PBEsol run on ZrNbSi4C6 (#25) finished: density = 4.317 g/cm^3, avg. NN distance r_NN = 1.944 Å, unit cell dimension a = 3.178 Å, lattice constant b = 3.187 Å, unit-cell edge length c = 13.99 Å, average Nb-site bond length (4 nearest neighbors) = 2.051 Å
PBEsol run on Ir7RhNi2 (P3m1) finished: density = 19.38 g/cm^3, avg. NN distance r_NN = 2.621 Å, unit cell dimension a = 2.697 Å, unit-cell edge length c = 21.29 Å, average Ir-site bond length (12 nearest neighbors) = 2.676 Å
r2SCAN run on copper cadmium germanium selenide (#1) finished: density = 5.627 g/cm^3, avg. NN distance r_NN = 2.431 Å, unit cell dimension a = 6.928 Å, lattice constant b = 6.945 Å, unit-cell edge length c = 8.121 Å [experimental value: Cu2CdGeSe4 (α, stannite type, I-42m): density = 5.45 g/cm³]
PBEsol run on EuPtAl2 (#63) finished: density = 8.322 g/cm^3, avg. NN distance r_NN = 2.643 Å, unit cell dimension a = 4.201 Å, lattice constant b = 10.62 Å, unit-cell edge length c = 7.174 Å, average Eu-site bond length (15 nearest neighbors) = 3.339 Å
r2SCAN run on Y6NbSe12 (#148) finished: density = 5.132 g/cm^3, avg. NN distance r_NN = 2.714 Å, unit cell dimension a = 12.27 Å, unit-cell edge length c = 11.71 Å, average distance from the Se site to the atoms in its nearest-neighbour shell = 2.823 Å
HSE06 run on Pb2SeS3 (#65) finished: density = 6.646 g/cm^3, avg. NN distance r_NN = 2.459 Å, unit cell dimension a = 8.786 Å, lattice constant b = 8.784 Å, unit-cell edge length c = 7.634 Å
HSE06 run on Ca4SnGeS6 (#12) finished: density = 3.271 g/cm^3, avg. NN distance r_NN = 2.810 Å, unit cell dimension a = 6.955 Å, lattice constant b = 12.10 Å, unit-cell edge length c = 6.951 Å, lattice parameter β (conventional cell) = 109.3 deg
r2SCAN run on Ti4NiRh (#123) finished: density = 6.559 g/cm^3, avg. NN distance r_NN = 2.646 Å, unit cell dimension a = 3.030 Å, unit-cell edge length c = 9.735 Å, average Ni-site bond length (8 nearest neighbors) = 2.617 Å
HSE06 run on K2InGaSb2 (Cm) finished: density = 4.039 g/cm^3, avg. NN distance r_NN = 2.989 Å, unit cell dimension a = 11.40 Å, lattice constant b = 4.559 Å, unit-cell edge length c = 8.120 Å, lattice parameter β (conventional cell) = 99.66 deg
r2SCAN run on HfZr2PdNi3P4 (#6) finished: density = 7.659 g/cm^3, avg. NN distance r_NN = 2.387 Å, unit cell dimension a = 6.374 Å, lattice constant b = 3.725 Å, unit-cell edge length c = 7.012 Å, lattice parameter β (conventional cell) = 92.24 deg
PBEsol run on YAlN2 (#12) finished: density = 5.144 g/cm^3, avg. NN distance r_NN = 2.154 Å, unit cell dimension a = 10.54 Å, lattice constant b = 3.176 Å, unit-cell edge length c = 5.626 Å, lattice parameter β (conventional cell) = 99.35 deg
r2SCAN run on IrPtGe2Si2 (#166) finished: density = 9.813 g/cm^3, avg. NN distance r_NN = 2.520 Å, unit cell dimension a = 4.115 Å, unit-cell edge length c = 20.38 Å, average Pt-site bond length (8 nearest neighbors) = 2.538 Å